| Compound | Case | Theory | Remark | Result |
|---|---|---|---|---|
| Co diffusion along the [1-100] symmetric tilt boundary with a (11-24) boundary plane in hcp Ru | - | RPBE | the same calculation in r2SCAN missed its lab check | migration barrier of the pair of substitutional Co and a vacancy on Ru sites (along [1-100]) 1.83 eV; migration barrier of the pair of substitutional Co and a vacancy on Ru sites (along [22-4-3]) 1.49 eV; migration barrier of the Co interstitial or interstitialcy (along [1-100]) 2.06 eV; migration barrier of the Co interstitial or interstitialcy (along [22-4-3]) 1.83 eV |
| gaseous Sc(MeCp)2 | name: bis(methylcyclopentadienyl)scandium | G0W0@ωB97X-D3(BJ)//ωB97X-D3(BJ) | not checked against measurements | binding energy of occupied level 7 (counted from the highest, with levels of like energy grouped) 12.2 eV; binding energy of occupied level 8 (counted from the highest, with levels of like energy grouped) 12.5 eV; binding energy of occupied level 9 (counted from the highest, with levels of like energy grouped) 13.0 eV; binding energy of occupied level 10 (counted from the highest, with levels of like energy grouped) 13.2 eV; binding energy of occupied level 11 (counted from the highest, with levels of like energy grouped) 14.4 eV; binding energy of occupied level 12 (counted from the highest, with levels of like energy grouped) 14.6 eV |